r2SCAN+rVV10 with HSE06 band edges gives a fluorine-for-arsenic substitution (FAs) in ordered AlSb0.5As0.5 (space group P-4m2) (chemically ordered alloy) (remark: a further charge may be stable) a maximum stable charge state of 2 e and a lowest stable defect charge state of 0.00 e.
RPBE + harmonic transition-state theory on rescaled rev-vdW-DF2 geometries and vibrations predicts that outward H migration at ferromagnetic Ni(100) (H at 1.8 at./nm², from its strongest binding site 2.15 to 4.3 Å under the surface to its strongest up to 2.15 Å under it, uncorrected for tunneling) (remark: the same calculation in rev-vdW-DF2 missed its lab check) has a lg(k/s⁻¹) at 200 °C of 7.8, a lg(k/s⁻¹) at 300 °C of 8.7 and a lg(k/s⁻¹) at 400 °C of 9.3.
G0W0@ωB97X-D3(BJ)//ωB97X-D3(BJ) predicts that gaseous Sc(NMe2)3 (name: tris(dimethylamido)scandium) (remark: not checked against measurements) has an electron binding energy of occupied level 13, numbered downward from the highest with degenerate levels taken together of 26.6 eV and an electron binding energy of occupied level 14, numbered downward from the highest with degenerate levels taken together of 37.4 eV.
r2SCAN ΔSCF on r2SCAN+rVV10 geometries gives a C atom (in C2H8N, which has no bond to the surface; bonded to 3 H and N; one of 2 alike) of reacted HNMe2 (turned into C2H8N (with H from the slab, with no bond to the surface)) on sphalerite-type ZnS(110) with one H2S for each top-layer Zn, one third of them dissociated into SH and H (adsorbed at a surface density of 0.82 × 10¹⁴ per cm²) (remark: not checked against measurements; the surface is metastable, as it has a lower form; other products may be lower) a C 1s BE shift from C bonded to 3 H and N in gas-phase Me2NH of 0.19 eV, an initial-state part of the C 1s shift (relative to C bonded to 3 H and N in gaseous HNMe2) of 1.60 eV and a final-state (screening) part of the C 1s shift (relative to C bonded to 3 H and N in gaseous HNMe2) of -1.41 eV.